DFT results

## AlNi₇As₂(103) surface (space group No. 139), no spin
r²SCAN results
work function: 4.5 eV

## Hg₂GdCa(110) surface (space group No. 225)
r2SCAN+rVV10 results
work function: 3.5 eV

## Ni₂ScSi₂(112) surface (space group No. 139), no spin
r²SCAN results
work function: 4.6 eV

## A15 Mo3Ge (space group Pm-3n), (110) surface
r²SCAN results
work function: 4.6 eV

## FeCo2B (space group Pnma), (110) surface
r²SCAN results
work function: 4.9 eV

## Hf2NbAl (space group Fm-3m), (110) surface
r²SCAN results
work function: 4.3 eV

## In₃Au₅Rb₂(021) surface (space group No. 72)
r²SCAN results
work function: 3.3 eV

## CrAg₆F₁₂(0001) surface (space group No. 148)
r²SCAN results
work function: 6.5 eV

## Sn₂GaGd(221) surface (space group No. 123)
r²SCAN results
work function: 3.8 eV

## Y2Ru (space group I4/mcm), (310) surface
r²SCAN results
work function: 2.9 eV

## Fe₅Si(101̄3) surface (space group No. 164)
r²SCAN results
work function: 4.0 eV

## YFe4Ge2 (space group P42/mnm), (211) surface
r²SCAN results
work function: 4.1 eV

## AlCo₂Si(211) surface (space group No. 225)
r²SCAN results
work function: 4.5 eV

## Mn2Al13 (space group P-1), (101) surface
r²SCAN results
work function: 4.2 eV

## IrFeO₄(110) surface (space group No. 109)
r²SCAN results
work function: 6.4 eV

## AlW₂(001) surface (space group No. 136)
r²SCAN results
work function: 4.2 eV

## Pd₄Ti₅P₄(231) surface (space group No. 87)
r²SCAN results
work function: 4.3 eV

## Co₃Mn₄(022̄1) surface (space group No. 148)
r²SCAN results
work function: 4.0 eV

## Y₃Si(111) surface (space group No. 62)
r²SCAN results
work function: 2.8 eV

## CaAu2Cd5 (space group Immm), (121) surface
r²SCAN results
work function: 3.8 eV

## TiSn2 (space group Fddd), (011) surface
r²SCAN results
work function: 4.0 eV

## antiperovskite Mn3RhN (space group Pm-3m), (111) surface
r²SCAN results
work function: 4.8 eV

## SnMgGd(112) surface (space group No. 139)
r²SCAN results
work function: 4.1 eV

## Ni₄ScAs₂(211) surface (space group No. 136), no spin
r²SCAN results
work function: 4.5 eV

## MnNiRhSn (space group F-43m), (110) surface
r²SCAN results
work function: 4.5 eV

## InNi₅(112̄0) surface (space group No. 191)
r²SCAN results
work function: 4.6 eV

## V₂LiN₃(101̄) surface (space group No. 12)
r²SCAN results
work function: 4.0 eV

## Sn₃Se₄(201) surface (space group No. 65)
r2SCAN+rVV10 results
work function: 4.8 eV

## LiCr₃O₁₃P₃(100) surface (space group No. 11)
r²SCAN results
work function: 7.0 eV

## Sn₃ZnZr₅(101̄0) surface (space group No. 193)
r²SCAN results
work function: 4.4 eV

## Ga₈Ni₃Y₃(100) surface (space group No. 71), no spin
GGA-PBEsol results
work function: 4.1 eV

## ZrMnSi2 (space group Immm), (101) surface
r²SCAN results
work function: 3.4 eV